DFT (LDA) run on Cd2Ru3O8 [C2/m, #12] finished: electronic DOS in a window of about ±0.4 eV centered on the Fermi energy = 0.595 states/eV per atom, spin polarization near the Fermi level = -17.79 %, highest spin moment of any atom = 0.892 μ_B
DFT (LDA) run on In6NSb2PAs2 [Cm, #8] finished: electronic DOS in a window of about ±0.4 eV centered on the Fermi energy = 0.148 states/eV per atom